TlZn3 (Immm) by GGA-PBEsol (remark: doubtful: the cell and its end members may not have kept one structure) => mixing energy relative to Tl and Zn in the P63/mmc structure 228.2 meV/atom